{"compound": "Lu6Cr3Th11O40", "space_group": "P-42m, #111", "method": "r2SCAN meta-GGA", "formation energy [eV/atom]": -3.64}